Computed values

- WAg (P4/nmm): LDA E<sub>form</sub> 0.41 eV atom⁻¹
- AlCuInLiTe<sub>4</sub> (No. 82), +3% uniaxial strain along [110]: PBEsol calculated lowest direct bandgap 1.118 eV
- ordered Sc<sub>0.25</sub>In<sub>0.25</sub>Al<sub>0.5</sub>N (No. 166), -1.2% biaxial strain in the (0001) plane: r2SCAN calculated lowest direct bandgap 2.692 eV
- Cl<sub>4</sub>KO<sub>2</sub>RbRu (No. 119): PBEsol (remark: doubtful) effective mass of electrons 9.32 mₑ
- Ge<sub>4</sub>NiPd<sub>2</sub> (No. 166): MACE-MPA-0 (machine-learned potential) (remark: without LO-TO splitting) ω<sub>max</sub>(Γ) 232 cm^-1
- Ni<sub>3</sub>V (No. 139), on the lattice of TaNi3: LAK magnetization M 0.13 μB/atom
- RbBrF2 (P63/mmc), +2% biaxial strain in the (0001) plane: r2SCAN (remark: without LO-TO splitting) ω<sub>max</sub>(Γ) 502 cm^-1
- L12 GeNi<sub>3</sub>, -4.5% biaxial strain in the (111) plane: MS-PBEl (remark: doubtful: the average over energy may be far from the value at the Fermi level itself, and can even change the other way) density of states within about 0.2 eV of the Fermi energy 0.536 states/eV per atom
- AsInN<sub>2</sub>Ti<sub>4</sub> (No. 187): PET-OMat-S (machine-learned potential) B<sub>0</sub> 147 GPa
- ordered Ba<sub>0.75</sub>Ca<sub>0.25</sub> (No. 225): r2SCAN ρ<sub>calc</sub> 3.183 g/cm^3, mean nearest-neighbour distance 4.247 Å, cell length a 9.808 Å, ⟨d<sub>NN</sub>⟩ (Ca site, 8-fold coordination) 4.247 Å
- chalcopyrite N<sub>2</sub>SiZn: LDA second-order elastic constant C<sub>13</sub> 174.1 GPa, second-order elastic constant C<sub>33</sub> 320.4 GPa, second-order elastic constant C<sub>44</sub> 179.8 GPa, Hill-averaged Poisson ratio 0.259, longitudinal wave speed c<sub>L</sub> in a polycrystal 8.806 km s⁻¹, transverse sound velocity v<sub>t</sub> of the polycrystalline aggregate 5.022 km s⁻¹
- NaOSbSr<sub>2</sub> (No. 123): PBEsol on HSE06 bands with spin–orbit coupling directionally averaged electron mobility at 300 K 192.4 cm²/(V s), in-plane (basal) electron mobility at 300 K 150.8 cm²/(V s), electron mobility along the c axis at 300 K 275.7 cm²/(V s), 300 K hole mobility μ<sub>p</sub>, avg. over crystal directions 172.9 cm²/(V s), hole mobility perpendicular to the c axis at 300 K 92.55 cm²/(V s), μ<sub>h</sub> along c at 300 K 333.7 cm²/(V s)